hydroxylated m-HfO2(-111) with terminal and bridging OH coverages of 2.3 and 2.3 nm⁻², C atom (in C9H23HfN3; bonded to H, N and C) of the adsorbed product of the step O-Hf(NEtMe)3* + O → O-Hf(NEtMe)2(NMeCHMe)* + OH (earlier: Hf(NEtMe)4 binds at O-H and loses NEtMe as HNEtMe), at a coverage of 0.76/nm²; r2SCAN ΔSCF on r2SCAN+rVV10 geometries (remark: its lab check passed, but had no case like this; the product may have lower forms; about the mean of a spin-split line); binding energy Eb of the carbon 1s level with respect to the vacuum level of the surface without adsorbates (calibrated to one measured line) 289.49 eV
hydroxylated (0001) surface of α-Al2O3 with a bridging OH density of 15.3 nm⁻², C atom (in C8H17Cu2N2; bonded to H, N and 2 C; one of 2 alike) of the adsorbed product of the step O-H* + [Cu(iPr-amd)]2 → O-Cu2(iPr-amd)* + HiPr-amd (iPr-amd = N,N'-diisopropylacetamidinato), at a coverage of 0.73/nm²; HSE06 ΔSCF on r2SCAN+rVV10 geometries (remark: its lab check passed, but had no case like this; the product may have lower forms); binding energy Eb of the carbon 1s level with respect to the vacuum level of the surface without adsorbates (calibrated to one measured line) 290.39 eV
(101) face of alpha-cristobalite SiO2 carrying 4.9 hydroxyls per square nanometre as single silanols, C atom (in C8H20HfN2; bonded to 3 H and C; one of 4 alike) of the adsorbed product of the step O-Hf(NEt2)3* + H → O-Hf(NEt2)2* + HNEt2 (earlier: Hf(NEt2)4 binds at O-H and loses NEt2 as HNEt2), at a coverage of 0.61/nm²; PBEsol ΔSCF on r2SCAN+rVV10 geometries (remark: its lab check passed, but had no case like this; the product may have lower forms); binding energy Eb of the carbon 1s level with respect to the vacuum level of the surface without adsorbates (calibrated to one measured line) 289.96 eV